{"compound": "densified non-crystalline SiO₂", "system": "reaction Si-O + HF → Si-F + H-O of one molecule with one Si-O bond, at one 1.65 Å bond picked for a low transition state, with the attacked Si bonded to 4 O, and the leaving O to 2 Si at an angle of 123° to the bond", "method": "rev-vdW-DF2 on r2SCAN+rVV10 geometries", "remark": "barely checked against measurements; the glass is a bond-switching model; probably about 0.2 eV too low, to judge by coupled cluster on molecules", "E_TS (vs. free gas + empty glass) [eV]": 0.41, "E_TS − E(lowest state of the molecule beside the bond) [eV]": 0.61}
{"compound": "bare W(110)", "system": "reaction Hf(OtBu)4 → Hf(OtBu)3* + OtBu* (Hf(OtBu)4 = tetrakis(tert-butoxo)hafnium) at a full inhibitor layer of butanal (bound by butanal → C4H7O* + ½ H2; 4.0 per nm²), less one molecule per cell,, 1.48 nm² cell", "method": "optB88-vdW//r2SCAN+rVV10", "remark": "not checked against measurements; from a constrained structure, not a true saddle", "E_TS relative to the separated reactants [eV]": 1.82, "transition-state energy relative to the adsorbed state [eV]": 3.27, "E_TS(inhibited) − E_TS(uninhibited), each at its best site [eV]": 4.24}